Within r2SCAN + transition-state theory with a kT/h prefactor, a Si dangling bond (backed by two Si and one Ge, a centre of the Pb family) near the interface of SiO$_{2}$ on Si$_{0.5}$Ge$_{0.5}$(001) with the in-plane lattice parameter of the Si$_{0.5}$Ge$_{0.5}$ fixed to that of Si (0.9 Å into the Si0.5Ge0.5 from interface 1, total charge -1, reaction: Si-H + H in a bond of the channel → bare Si + H2) (remark: one path at one site in one model; the bonds that change differ from those named; the products have a lower arrangement; the same calculation in HSE06 missed its lab check) is found to have a log10(k$_{rev}$/s⁻¹) with zero-point energy correction at 125 °C of 4.8 and a log10(k$_{rev}$/s⁻¹) with zero-point energy correction at 400 °C of 8.3. Within DFT-r2SCAN, a Si dangling bond (backed by three O) near the interface of SiO2 on Si(110) (4.3 Å into the amorphous SiO2 from interface 2, total charge 0, reaction: Si• + HCl → Si-Cl + H) (remark: one path at one site in one model; the path dips below its end; not checked against measurements) is found to have an E$_{FS}$ relative to neutral DB + HCl(g) of -0.24 eV. Within r2SCAN molecular dynamics, one impact of a neutral 50 eV Ar atom on hydroxylated α-Al2O3(0001), with 15.3 bridging OH per nm² (incident along the normal, on a line that passes 1.44 Å from H 0.8 Å above the top and 0.95 Å from O at the top, slab at 0 K) (remark: not checked against measurements; a longer run might end differently; one trajectory, not a mean) is found to have a post-relaxation number of broken bonds between the remaining slab atoms of 10 and a number of bonds formed in the slab between the remaining atoms after relaxation of 3. An O atom (bonded to 1 In, 1 Ga and 2 Zn at 1.86 to 2.26 Å) in amorphous mixed oxide of indium, gallium and zinc in the atomic proportions 2:1:3 (defect-free, quenched sample 3) was studied in DFT-r2SCAN (remark: such values missed their lab check; a learned potential made the glass), where its ¹⁷O QCC (C_Q) equals -2.05 MHz and its EFG tensor asymmetry equals 0.49. An O atom (bonded to 3 In and 1 Zn; 3.46 Å from the defect) at an O vacancy holding one H (charge +1; as H on metal; the missing O was bonded to 4 In; nearest metals In at 2.0 Å, In at 2.3 Å, In at 2.5 Å, In at 2.9 Å and Zn at 3.4 Å) in amorphous indium-zinc oxide (5:1 In:Zn) was studied in HSE06 on r2SCAN geometries (remark: such values missed their lab check; a learned potential made the glass), where its ¹⁷O QCC (C_Q) equals 2.76 MHz. Within ωB97X-D3(BJ), the Ir(PF$_{3}$)$_{4}$ + HCl abstraction channel of the gas-phase Cl + IrH(PF$_{3}$)$_{4}$ reaction is found to have a ΔS$_{rxn}$ at 298 K and 1 bar of 27.7 J/(mol K) and a zero-point energy correction to the reaction enthalpy of -4.5 kJ mol⁻¹. breaking of the B-O bond in [B(OH)$_{3}$-OSiH$_{3}$]⁻ by HF in aqueous solution, with the anion as a cluster model of borosilicate glass (3 further explicit waters, etchant at 1 mol/L, dissociative path) was studied in r2SCAN-D4/SMD//B3LYP-D4 (remark: this method missed its lab check; the change with temperature is unreliable), where its log10 of the per-bond transition state theory rate in s⁻¹ at 80 °C in 1 M etchant equals 7.4. W self-diffusion along the coincidence interface of W(110) with Al-terminated α-Al2O3(0001) (matched at 11:4 surface cells, rotated by 7.1°, Al2O3 strained by 3% and -3.4%) was studied in DFT-r2SCAN (remark: this method missed its lab check; an idealized interface; the cell's two interfaces act on each other across the thin layer), where its E$_{f}$(V_W) equals 1.46 eV. hydrogen at the [1-10] tilt Σ11 (332) symmetric coincidence-site-lattice grain boundary in FCC Cu (one solute atom per 1.20 nm²) was studied in DFT-PBEsol (remark: the same calculation in r2SCAN missed its lab check), where its lowest segregation energy, referenced to an interstitial site in bulk Cu (negative values favour segregation) equals -0.11 eV. CHCHC adsorbed on Si-terminated Mo5Si3(110) was studied in rev-vdW-DF2 (remark: this method missed its lab check), where its formation energy relative to CH$_{4}$(g) and H$_{2}$(g) equals 3.61 eV. the gas-phase HfI$_{4}$···Ga(CH$_{3}$)$_{3}$ adduct formed prior to ligand exchange to Hf(CH$_{3}$)I$_{3}$ and Ga(CH$_{3}$)$_{2}$I (singlet) was studied in PBE0-D3(BJ)//ωB97X-D3(BJ) (remark: not checked against measurements), where its enthalpy relative to the separated reactants at 298 K equals -43.1 kJ mol⁻¹. Within DFT-r2SCAN, the point defect Ni$_\text{Si}$ in sinoite (Si$_{2}$N$_{2}$O) (net spin 5 μB at charge +1 and 4 μB at charge 0) (remark: the spin is unsure; one charge would lose its carrier to a band; from an extrapolated curve; such barriers missed their lab check, and real ones can be far lower) is found to have a classical barrier for hole capture at charge state 0 (configuration-coordinate diagram) of 0.16 eV and an activation barrier for capture of a hole at charge 0, Marcus model of 0.16 eV.